DFT results

With r2SCAN+rVV10, we obtain for Ir_2 on the (101) surface of α-cristobalite SiO2 bearing 4.9 F atoms per nm² (minimum-energy surface-parallel geometry) a r_min(Ir-Ir) within the cluster of 2.25 Å, a nearest-neighbour distance to surface F of 2.10 Å, a Bader charge transfer from the cluster to the support (positive when the cluster loses electrons) of 0.06 e, a total Hirshfeld spin moment of the cluster of 3.9 μB and a cluster/support interaction energy with the isolated cluster kept at its adsorbed geometry (positive for attraction) of 1.03 eV.